surface reaction CN(a) → C(a) + N(a) on the Rh(100) facet by harmonic transition-state theory on optB88-vdW//rev-vdW-DF2 (remark: the same calculation in rev-vdW-DF2 missed its lab check on barriers) -> log10(k_1/s⁻¹), forward step, T = 200 °C -5.7, log10(k_1/s⁻¹), forward step, T = 300 °C -2.5, log10(k_1/s⁻¹), forward step, T = 400 °C -0.2, log10 of the reverse rate constant in s⁻¹ at 300 °C, per site at unit coverages -6.5
the reaction Si(CH3)3(N(C(CH3)(NCH3))(CH3))* → Si(CH3)2(N(C(CH3)(NCH3))(CH3))* + CH3* on Co(0001) by harmonic transition-state theory on rev-vdW-DF2 (remark: this method missed its lab check on barriers) -> log10(k_1/s⁻¹), forward step, T = 200 °C 3.9, log10(k_1/s⁻¹), forward step, T = 300 °C 5.3, log10(k_1/s⁻¹), forward step, T = 400 °C 6.2, log10 of the reverse rate constant in s⁻¹ at 300 °C, per site at unit coverages -2.2, log10 of the probability of reaction per surface impingement from the gas at 300 °C -4.0
decomposition of adsorbed SiHBr3 to adsorbed SiHBr2 and adsorbed Br on silicon-terminated HfSi(210) (indexed with b < c < a) by harmonic transition-state theory on optB88-vdW//rev-vdW-DF2 (remark: the same calculation in rev-vdW-DF2 missed its lab check on barriers; the barrier may be too low, as DFT didn't follow the whole path; it probably has a faster way to split) -> log10(k_1/s⁻¹), forward step, T = 200 °C 11.9, log10(k_1/s⁻¹), forward step, T = 300 °C 12.0, log10(k_1/s⁻¹), forward step, T = 400 °C 12.0, log10 of the reverse rate constant in s⁻¹ at 300 °C, per site at unit coverages 2.4, log10 of the probability of reaction per surface impingement from the gas at 300 °C 0.0
SiH2I2* ⟶ SiHI2* + H* on a 17.7 nm⁻² Pt-precovered, Si-terminated PtSi(011) surface (b < a < c), 1.58 nm² cell by harmonic transition-state theory on RPBE//rev-vdW-DF2 (remark: an adsorbed state may be short-lived; it may split as it lands; the saddle is mainly another motion than the bond's breaking) -> log10(k_1/s⁻¹), forward step, T = 200 °C 12.0, log10(k_1/s⁻¹), forward step, T = 300 °C 12.1, log10(k_1/s⁻¹), forward step, T = 400 °C 12.2
reaction Ni(CH3N(CH3)CH2C(CH3)O)(dmap)* → Ni(dmap)* + CH3N(CH3)CH2C(CH3)O* on Al-terminated Ni2Al3(10-11), dmap: 1-dimethylamino-2-propoxide by harmonic transition-state theory on rev-vdW-DF2 (remark: this method missed its lab check on barriers; a bond is so stretched that an adsorbate may be little more than its pieces) -> log10(k_1/s⁻¹), forward step, T = 200 °C 5.0, log10(k_1/s⁻¹), forward step, T = 300 °C 6.6, log10(k_1/s⁻¹), forward step, T = 400 °C 7.7
the reaction SiH4* → SiH3* + H* on Si-terminated CoSi2(111) precovered with 4.0 (Cp) per nm², 1.49 nm² cell by harmonic transition-state theory on optB88-vdW//rev-vdW-DF2 (remark: the same calculation in rev-vdW-DF2 missed its lab check on clean surfaces' barriers; the layer has a lower arrangement that the search missed; the barrier may be too high, as the path starts above the reactants' lowest state; the saddle has no imaginary mode on a rigid slab; the layer rearranges into a higher form than its reference, and a lower one may exist; DFT didn't follow the whole path) -> log10(k_1/s⁻¹), forward step, T = 200 °C 6.3, log10(k_1/s⁻¹), forward step, T = 300 °C 7.1, log10(k_1/s⁻¹), forward step, T = 400 °C 7.7, log10 of the reactive uptake coefficient at 300 °C, excluding site blocking by the layer -3.9
reaction cyclo[C(CC)CHCHCHCH]* → CHCHCHCHCCC* on Mo(110) precovered with 10.7 O per nm², 1.12 nm² cell by harmonic transition-state theory on r2SCAN+rVV10//rev-vdW-DF2 (remark: the same calculation in rev-vdW-DF2 missed its lab check on clean surfaces' barriers; the layer rearranges into a higher form than its reference, and a lower one may exist; the layer has a lower arrangement that the search missed; the barrier may be far too high, as the path may not begin at the reactant's lowest pose) -> log10(k_1/s⁻¹), forward step, T = 200 °C -1.9, log10(k_1/s⁻¹), forward step, T = 300 °C 0.7, log10(k_1/s⁻¹), forward step, T = 400 °C 2.6, log10 of the reverse rate coefficient in s⁻¹ at 300 °C 4.4
surface reaction Hf(NH2)Br_ads → HfBr_ads + NH2_ads at the Hf/N-terminated (100) surface of HfN by harmonic transition-state theory on r2SCAN+rVV10//rev-vdW-DF2 (remark: the same calculation in rev-vdW-DF2 missed its lab check on barriers) -> log10(k_1/s⁻¹), forward step, T = 200 °C -4.7, log10(k_1/s⁻¹), forward step, T = 300 °C -1.7, log10(k_1/s⁻¹), forward step, T = 400 °C 0.5, log10 of the reverse rate constant in s⁻¹ at 300 °C, per site at unit coverages 10.2